DFT-PBE predicts that the (112̄0) surface of ilmenite KO₃Sb (11.0 Å thick layer) has a mean distance to the nearest neighbour of 2.121 Å, a distance between the film's outermost nuclei of 10.86 Å and a shortest distance between two atoms of 1.875 Å.
DFT-r2SCAN predicts that the (010) surface of P₄Sr₃ [Fdd2, #43] (4.3 Å thick layer) has a mean distance to the nearest neighbour of 2.578 Å, a distance between the film's outermost nuclei of 2.710 Å and a shortest distance between two atoms of 2.258 Å.
DFT-PBE gives the (100) surface of InN₄Sc₂Y [I4̄m2, #119] (11.7 Å thick layer) a mean distance to the nearest neighbour of 2.237 Å, a distance between the film's outermost nuclei of 9.481 Å and a shortest distance between two atoms of 2.177 Å.
DFT-PBE predicts that the (110) surface of L10 NiPt [P4/mmm] (11.5 Å film) has a mean distance to the nearest neighbour of 2.607 Å, a distance between the film's outermost nuclei of 9.555 Å and a shortest distance between two atoms of 2.577 Å.
r2SCAN+D3(BJ) gives a two-dimensional (2D) nanosheet of BrMoTe₄ [P1̄, #2] (1-layer slab) a mean distance to the nearest neighbour of 2.762 Å, a height between the outermost atoms of 4.603 Å, a lattice constant a of 6.839 Å and a lattice constant b of 15.81 Å.
DFT-PBEsol predicts that the (110) surface of GeNiPtSi [Pmm2, #25] (9.5 Å thick layer) has a mean distance to the nearest neighbour of 2.357 Å, a distance between the film's outermost nuclei of 7.368 Å and a shortest distance between two atoms of 2.275 Å.
DFT-PBE gives the (100) surface of D023-Ga₃Zr (4.0 Å thick layer) a mean distance to the nearest neighbour of 2.619 Å, a distance between the film's outermost nuclei of 2.884 Å and a shortest distance between two atoms of 2.448 Å.
DFT-PBEsol predicts that the (100) surface of MnVSi2 [P21] (4.6 Å film) has a mean distance to the nearest neighbour of 2.222 Å, a distance between the film's outermost nuclei of 3.151 Å and a shortest distance between two atoms of 2.094 Å.
DFT-PBEsol predicts that the (100) surface of O₄SbV [I4̄m2, #119] (3.9 Å thick layer) has a mean distance to the nearest neighbour of 1.799 Å, a distance between the film's outermost nuclei of 3.725 Å and a shortest distance between two atoms of 1.581 Å.
DFT-PBEsol gives the (010) surface of GePdPtSi [Pmc2₁, #26] (12.2 Å thick layer) a mean distance to the nearest neighbour of 2.438 Å, a distance between the film's outermost nuclei of 10.91 Å and a shortest distance between two atoms of 2.361 Å.
DFT-PBE gives the (112̄0) surface of BaHfO₂ [R3m, #160] (5.6 Å thick layer) a mean distance to the nearest neighbour of 2.084 Å, a distance between the film's outermost nuclei of 5.374 Å and a shortest distance between two atoms of 1.885 Å.
DFT (LDA) predicts that the (0001) surface of ilmenite-type LiNbO₃ (9.2 Å thick layer) has a mean distance to the nearest neighbour of 1.904 Å, a distance between the film's outermost nuclei of 7.581 Å and a shortest distance between two atoms of 1.876 Å.
DFT-PBE gives a sheet of AlGa2Se2S a mean distance to the nearest neighbour of 2.413 Å, a height between the outermost atoms of 4.979 Å, a lattice constant a of 3.748 Å, a lattice constant b of 19.45 Å, a mean distance from Ga to its 4 nearest neighbours of 2.465 Å and a mean distance from Al to its 4 nearest neighbours of 2.466 Å.
DFT (LDA) gives the (110) surface of LaNiSi [I41md] (4.4 Å film) a mean distance to the nearest neighbour of 2.360 Å, a distance between the film's outermost nuclei of 3.132 Å and a shortest distance between two atoms of 2.203 Å.
DFT-PBEsol predicts that the (100) surface of CsCuO [Cmcm, #63] (11.8 Å thick layer) has a mean distance to the nearest neighbour of 2.195 Å, a distance between the film's outermost nuclei of 8.995 Å and a shortest distance between two atoms of 1.831 Å.
DFT (LDA) gives the (112̄0) surface of alpha-GaLiO₂ [R3̄m, #166] (8.7 Å thick layer) a mean distance to the nearest neighbour of 1.920 Å, a distance between the film's outermost nuclei of 7.175 Å and a shortest distance between two atoms of 1.815 Å.
DFT-PBEsol gives the (0001) surface of ilmenite NiO₃Ti [R3̄, #148] (9.0 Å thick layer) a mean distance to the nearest neighbour of 1.840 Å, a distance between the film's outermost nuclei of 7.147 Å and a shortest distance between two atoms of 1.790 Å.
DFT-PBE predicts that the (112̄0) surface of PtSeTe [P3m1, #156] (3.9 Å thick layer) has a mean distance to the nearest neighbour of 2.522 Å, a distance between the film's outermost nuclei of 2.450 Å and a shortest distance between two atoms of 2.511 Å.
DFT-r2SCAN predicts that the (112̄0) surface of Al₃As₃BiGa [R3m, #160] (8.3 Å thick layer) has a mean distance to the nearest neighbour of 2.475 Å, a distance between the film's outermost nuclei of 7.585 Å and a shortest distance between two atoms of 2.427 Å.
DFT-PBEsol gives the (100) surface of IrO2 [P42/mnm] (11.2 Å film) a mean distance to the nearest neighbour of 1.952 Å, a distance between the film's outermost nuclei of 10.88 Å and a shortest distance between two atoms of 1.940 Å.
PBE+D3(BJ) gives a two-dimensional (2D) nanosheet of Cd₂PS₆Sb [Cm, #8] (2L) a mean distance to the nearest neighbour of 2.301 Å, a height between the outermost atoms of 10.12 Å and a mean spacing of the layers of 6.582 Å.
DFT-r2SCAN gives the (11-20) surface of KCrS2 [R-3m] (7.2 Å film) a mean distance to the nearest neighbour of 2.532 Å, a distance between the film's outermost nuclei of 6.446 Å and a shortest distance between two atoms of 2.278 Å.
DFT (LDA) predicts that the (010) surface of La2S3 [Pnma] (8.2 Å film) has a mean distance to the nearest neighbour of 2.718 Å, a distance between the film's outermost nuclei of 6.454 Å and a shortest distance between two atoms of 2.666 Å.
DFT-r2SCAN predicts that the (11-20) surface of HfTaC2 [R-3m] (4.8 Å film) has a mean distance to the nearest neighbour of 2.185 Å, a distance between the film's outermost nuclei of 3.194 Å and a shortest distance between two atoms of 2.154 Å.